[DFT (r2SCAN)] monoclinic KAgN4O12 in P21/c, no. 14: electrons per atom (filled shells, K 3p) = 6.0, band centre from the valence band top (filled shells, K 3p) = -10.85 eV, electrons per atom (filled shells, Ag 4d) = 9.2, band centre from the valence band top (filled shells, Ag 4d) = -3.53 eV, electrons per atom (filled shells, N 2p) = 1.8, band centre from the valence band top (filled shells, N 2p) = -7.61 eV